crystal, symmetry, system, theory, remark, defect formation energy E_form of a closely spaced antisite pair [eV]
alpha-Al2O3, R-3c, "Al and O on each other's sites, charge: 0", r2SCAN, "ends as another defect, in which an exchanged atom lies far from the site that it was given", 16.73
Zn2GeSiP4, I-4, "Ge and Si on each other's sites, charge: 0", r2SCAN, -, 0.02
PuAcCs2O6, "Fm-3m, cubic", "Ac–Cs antisite pair, charge: 0", r2SCAN, -, 1.12
CuPt-ordered In0.5Ga0.5Sb, -, "Ga–In antisite pair, charge: 0", r2SCAN+rVV10, -, -0.20
Hf3CeO8, "P1, triclinic", "Ce–Hf antisite pair, charge: 0", r2SCAN, -, 0.15
β-copper pyrovanadate, "C2/c, monoclinic", "Cu–V antisite pair, charge: 0", r2SCAN, -, 2.78
In2Mg5, "Ibam, orthorhombic", "In–Mg antisite pair, charge: 0", r2SCAN, -, 0.80
Fe3MnB4, "Pm, monoclinic", "Fe–Mn antisite pair, charge: 0", r2SCAN, -, -0.02